DFT results

1. clean Si(111)-2×2 with adatoms, band of the scissor of SiH2 bonded to Cl and Si (one mode per cell) at the reacting site after the step SiH2Cl2(g) → SiH2Cl* + Cl* (at an adatom and the nearest rest atom (bare Si and bare Si)), 1.5 nm² surface cell: r2SCAN+rVV10 (remark: the product may have lower forms) harmonic wavenumber 921 cm^-1, harmonic freq. (deuterated, H → D) 666 cm^-1
2. (101) facet of SiO2 (α-cristobalite) terminated by NH2 at an areal density of 4.9 nm⁻², band of the rock of CH3 bonded to C (the 2nd highest in wavenumber of 4 such; 3 modes per cell) at the reacting site after the step N-H* + Hf(NEtMe)4 → N-Hf(NEtMe)3* + HNEtMe, 1.6 nm² surface cell: GGA-PBEsol (remark: such values missed their lab check in r2SCAN+rVV10; one of several forms of this termination; the product may have lower forms) intensity-weighted mean harmonic frequency 1043 cm^-1